Computed values

Compound, Space group, Case, Theory, Conduction band minimum below the vacuum level [eV]
perovskite SrHfS3, Pnma, "(100) surface, 14.1 Å film", PBEsol, 4.44
CdInSbS, "R3m, No. 160", "(11-20) facet, d_slab = 11.0 Å", HSEsol, 3.90
SrAuBi, "P6_3mc, No. 186", "(11-20) facet, d_slab = 4.8 Å", LDA, 3.00
CdBr2, P63mc, "sheet, 2 layers", vdW-DF-cx, 4.27